initially unpassivated aluminum (110) surface with nitrogen adsorbed to an areal density of 13.3 atoms/nm², 0.90 nm² surface cell by r2SCAN+rVV10 (remark: a rebuilt layer, which a real surface needn't reach; from a provisional projection) → mean Al–Al back-bond ICOHP before modification (intact bonds, lifted surface Al bonded to 3 added N) -1.96 eV, ICOHP_avg of the unbroken back bonds to Al following modification (raised surface Al bearing 3 added N) -0.70 eV